First-principles data

WTaGeSi₃ (P4mm, #99), -1.6% equibiaxial strain in (100) by DFT (PBEsol) (remark: without LO-TO splitting) -> ω_max(Γ) 404 cm-1
InHBr (Immm, #71) by DFT (r2SCAN) (remark: doubtful: it relaxed to a cell whose proportions differ from the given one's by over 8%; without LO-TO splitting) -> ω_max(Γ) 4404 cm-1
TiCr2 (Fd-3m), +3% biaxial strain in the (001) plane by DFT (r2SCAN) (remark: without LO-TO splitting) -> ω_max(Γ) 389 cm-1
YAlO₃ (P2₁/m, #11) by hybrid DFT (HSE06) (remark: without LO-TO splitting) -> ω_max(Γ) 777 cm-1